Computed values

## SnInPd4Ca2 in P-3m1
DFT-r2SCAN results
unit cell dimension a: 4.581 Å
unit-cell parameter c: 9.079 Å

## Fe3ZrB2 in P6/mmm, Cr-for-Fe substitution (CrFe), 1 in 18
DFT-r2SCAN results
unit cell dimension a: 4.796 Å
unit-cell parameter c: 3.238 Å
mean dopant–neighbour distance over the 4 closest atoms: 2.171 Å
per-atom volume change ΔV/V_0: 0.768 %

## InPd3 in Pm-3m
DFT-r2SCAN results
unit cell dimension a: 4.005 Å

## Pd7Ag6 in R-3m
DFT-r2SCAN results
unit cell dimension a: 5.226 Å
unit-cell parameter c: 27.46 Å
mass density: 10.68 g cm⁻³
mean nearest-neighbour distance: 2.691 Å
shortest interatomic distance d_min: 2.592 Å

## IrNb3 in Pm-3n, Sb-for-Ir substitution (SbIr), 12.5% Sb
DFT-r2SCAN results
unit cell dimension a: 5.165 Å
mean dopant–neighbour distance over the 12 closest atoms: 2.918 Å
per-atom volume change ΔV/V_0: 0.879 %

## full-Heusler Ga2RhLi, Pd-for-Rh substitution (PdRh), 1 in 8
DFT-r2SCAN results
unit cell dimension a: 6.017 Å
mean dopant–neighbour distance over the 8 closest atoms: 2.636 Å
per-atom volume change ΔV/V_0: 0.513 %

## CrMo3 in P4/mmm
DFT-r2SCAN results
unit cell dimension a: 3.083 Å
unit-cell parameter c: 6.158 Å
mass density: 9.641 g cm⁻³
mean nearest-neighbour distance: 2.654 Å
shortest interatomic distance d_min: 2.638 Å

## In5PdZr in P4/mmm, Pt-for-Pd substitution (PtPd), 1 in 4
DFT-r2SCAN results
unit cell dimension a: 4.630 Å
unit-cell parameter c: 7.236 Å
mean dopant–neighbour distance over the 8 closest atoms: 2.776 Å
per-atom volume change ΔV/V_0: -0.021 %

## ilmenite-type zinc metastannate, P-for-Zn substitution (PZn), 12.5% P
DFT-r2SCAN results
unit cell dimension a: 5.322 Å
unit-cell parameter c: 14.36 Å
mean dopant–neighbour distance over the 6 closest atoms: 2.232 Å
per-atom volume change ΔV/V_0: 3.017 %

## nickel aluminate (NiAl2O4) in I41/amd, Cu-for-Al substitution (CuAl), 1 in 8
DFT-PBEsol results
unit cell dimension a: 5.713 Å
unit-cell parameter c: 8.101 Å
mean dopant–neighbour distance over the 6 closest atoms: 2.040 Å
per-atom volume change ΔV/V_0: 0.635 %

## NbMo2VSe8 in P-6m2
rVV10 results
unit cell dimension a: 3.408 Å
unit-cell parameter c: 25.72 Å

## awaruite (FeNi3), Mo-for-Ni substitution (MoNi), 1 in 24
DFT-PBEsol results
remark: doubtful
unit cell dimension a: 3.504 Å
mean dopant–neighbour distance over the 12 closest atoms: 2.513 Å
per-atom volume change ΔV/V_0: 1.310 %